Computed values

crystal  symmetry  case  method  remark  result
Fe₅O₈ (100)  C2/m  film thickness 9.5 Å  DFT (r2SCAN)  -  electron affinity χ 4.3 eV
Sr₂Pt₃ZnGe₄  C222  germanium-site indium (site 3 of 3), substitution level 1/12  optB88-vdW  doubtful: it includes the strain energy of another functional's geometry  energy of substitution 0.1 eV
AuCu₂InSn₄ (112̄0)  P3̄m1  film thickness 10.8 Å  hybrid DFT (HSE06)  -  calculated energy gap 0.0 eV
SrCuZn₃ (100)  Cmcm  film thickness 9.0 Å  DFT (r2SCAN)  -  density of states within about 0.2 eV of the Fermi energy 0.529 states/eV per atom